Computed values

According to SOGGA, NbW4Mo (space group P3m1) has a D(E) averaged from about 0.4 eV below to about 0.4 eV above EF of 0.457 states/eV per atom.
According to r2SCAN, Pt substituting for Pd (next to 8 Mg, 1 Ni and 5 Pd) in Mg5Pd4Ni (space group P4/mmm) (1 in 16) has a substitution energy E_sub of -0.43 eV.
According to PBEsol+D3(BJ)-ATM, MgTe (magnesium telluride) (space group F4̄3m) has a calculated maximum gap around the Fermi energy of 2.496 eV and a calculated energy gap between occupied and unoccupied states of 2.496 eV. As measured, MgTe (F-43m) has a band gap of 3.4 eV (zincblende, direct, low temperature).
At the r2SCAN level, Ge1 Si3 Sn2 (space group P2₁) (remark: doubtful: it includes the strain energy of another functional's geometry) shows a formation energy from the elements of 0.26 eV atom⁻¹.
At the r2SCAN level, Pt replacing In in rocksalt indium arsenide (1/16 substitution) shows a lattice parameter along the a axis of 5.665 Å, a mean dopant–neighbour distance over the 6 closest atoms of 2.548 Å and an atomic volume change ΔΩ/Ω0 of -1.002 %.
At the PBEsol level, the (11-20) surface of Ag2Al7 (space group P-31m) (5.1 Å film) shows a γ_surf of 0.95 J/m2.
At the LDA level, the (100) facet of Ta-Au-Al compound TaAuAl (space group P4/nmm) (film 8.5 angstroms in thickness) shows a D(E) averaged from about 0.2 eV below to about 0.2 eV above EF of 0.620 states/eV per atom.
At the r2SCAN level, the (100) facet of Sn-Hg-Bi compound Sn₂HgBi₂ (space group P1̄) (film 4.4 angstroms in thickness) shows a vacuum work function of 4.11 eV.
At the SOGGA level, Lu replacing Eu (site 2 of 2) in Eu₂SiS₄ (europium thiosilicate) (space group P2₁/m) (with 12.5% lutetium) (remark: doubtful) shows a net spin magnetisation per cell of 48.96 Bohr magnetons and a largest on-site spin moment of 6.623 Bohr magnetons.
According to r2SCAN, Mg substituting for Ag in PtAg3 (space group Pm-3m) (1 in 24) has a lattice parameter along the a axis of 4.049 Å, a mean dopant–neighbour distance over the 12 closest atoms of 2.849 Å and an atomic volume change ΔΩ/Ω0 of -0.165 %.
At the PBEsol level, a film with its surfaces parallel to the (101̄0) planes of Sr₆RhSb₂ (strontium rhodium antimonide) (slab thickness of about 8 Å, indexed in the ordered cell, Sr atoms nearest the surface replaced with Na) shows a vacuum work function of 2.47 eV.
According to r2SCAN+rVV10, a 2D sheet of S4 Se2 Sn2 Zr1 (space group C2/m) (N = 2 layers) has a directionally averaged hole effective mass (harmonic mean) of 0.479 m0.
At the HSE06 level, the (110) facet of Pt-In compound Pt₅In₂ (space group Cccm) (film 11.9 angstroms in thickness) (remark: doubtful: it includes the strain energy of another functional's geometry) shows a γ_surf of 1.33 J/m2.
According to PBEsol, the (010) Br1 Cs1 Hg1 I2 surface (space group P2₁/m) (film 10.1 angstroms in thickness) has an ionisation energy of 5.96 eV.
At the WC level, the (110) facet of Ti-Au-Zn compound TiAu₃Zn₂ (space group P4/mmm) (film 10.8 angstroms in thickness) (remark: doubtful: it includes the strain energy of another functional's geometry) shows a γ_surf of 1.57 J/m2.
According to HSE06, the (110) surface of MnPd3Ga2 (space group P4/mmm) (4.4 Å film) has a D(E) averaged from about 0.2 eV below to about 0.2 eV above EF of 0.419 states/eV per atom and a largest on-site spin moment of 4.511 Bohr magnetons.
At the PBEsol level, Pt4 S2 Se3 Te3 (space group Pm) shows a lattice parameter along the a axis of 4.939 Å, a length of lattice vector b of 3.833 Å and a unit-cell parameter c of 13.23 Å.
At the HSE06 level, neutral interstitial Ge in Al2 Ge1 Mg1 N4 (space group Pm) (supercell size: 32 atoms) shows a calculated maximum gap around the Fermi energy of 2.158 eV and a calculated energy gap between occupied and unoccupied states of 2.158 eV.
At the r2SCAN level, Sn replacing vanadium in CuMnVO₄ (copper manganese vanadium oxide) (space group Cmcm) (1/4 substitution) (remark: not the ground state) shows a calculated maximum gap around the Fermi energy of 0.960 eV and a calculated energy gap between occupied and unoccupied states of 0.000 eV.
At the PBEsol level, the (100) surface of NbPt (space group Pmma) (11.5 Å film) shows a calculated VBM–CBM gap of 0.00 eV. When bulk NbPt (phase not stated) is measured, the band gap is 0 eV (a metal, no gap).
According to HSE06, the (11-20) surface of CdHg3S2Te2 (space group R3m) (8.7 Å film) has a calculated minimum direct band gap of 1.608 eV.
According to LDA, CaYO₄ (calcium yttrium oxide) (space group Cm) has a calculated VBM–CBM gap of 0.00 eV.
According to r2SCAN, Sb replacing Cd in Mg₂CdZn₂O₅ (magnesium cadmium zinc oxide) (space group I4̄m2) (1/5 substitution) has a calculated maximum gap around the Fermi energy of 1.478 eV and a calculated energy gap between occupied and unoccupied states of 0.000 eV.
At the HSE06 level, a neutral Si-on-Cu antisite defect (site 2 of 3) in Sr₂NiCu₃Si₂ (strontium nickel copper silicide) (space group P3m1) (vs. pure elements, 32 atoms/cell) (remark: doubtful: it includes the strain energy of another functional's geometry) shows an energy of formation of -0.50 eV.